Calculated properties

transition-state theory on ωB97M-V//r2SCAN+rVV10 run on amorphous HfO2 with 6.7 OH per nm², carrying the product of O-H* + Ru(PhEt)(Et-chd) → O-Ru(PhEt)(Et-chd·H)*, H2 adsorbed, 1.19 nm² cell (remark: not checked against measurements; one patch of a glass that a learned potential made; the precursor's own reaction is doubtful) finished: Arrhenius activation energy for molecular desorption (250 °C) = 0.08 eV, log10 of the molecular desorption rate constant in s⁻¹ at 150 °C = 12.4, log10 of the molecular desorption rate constant in s⁻¹ at 250 °C = 12.6, log10 of the molecular desorption rate constant in s⁻¹ at 350 °C = 12.7, log10 of the molecular desorption rate constant in s⁻¹ at 450 °C = 12.8
transition-state theory on r2SCAN+rVV10 run on non-crystalline SiO2 with 4.1 surface OH groups per square nanometer, bis(ethylcyclopentadienyl)ruthenium adsorbed on a full inhibitor layer of phenol (bound by phenol + OH* → C6H5O* + H2O; 4.1 per nm²), 1.45 nm² cell (remark: not checked against measurements; one patch of a glass that a learned potential made; the slab has a lower form; with estimated vibrations) finished: Arrhenius activation energy for molecular desorption (250 °C) = 0.80 eV, lg(A/s⁻¹) for desorption of the undissociated molecule, T = 250 °C = 18.2, log10 of the molecular desorption rate constant in s⁻¹ at 150 °C = 8.7, log10 of the molecular desorption rate constant in s⁻¹ at 250 °C = 10.5, log10 of the molecular desorption rate constant in s⁻¹ at 350 °C = 11.7